Computed values

formula  case  functional  remark  ΔEB(In 1s, initial state) with respect to the pristine-film In average [eV]  initial-state In 1s core-level shift (CLS) from the same atom's binding energy in the pristine structure [eV]
non-crystalline InGaZnO4 formed by cooling at 270 kelvin per picosecond  In atom (bonded to 5 O; 3.50 Å from the defect) at interstitial H (charge -1; as H on metal; nearest metals Ga at 1.8 Å, Zn at 1.8 Å, Zn at 2.0 Å, Ga at 2.7 Å and In at 3.5 Å)  r2SCAN  not checked against measurements; a learned potential made the glass; usually not the lowest form at this charge; without the cell's charged background, about 0.2 eV higher per unit of positive charge; with the core hole its sign may differ  -0.27  -0.31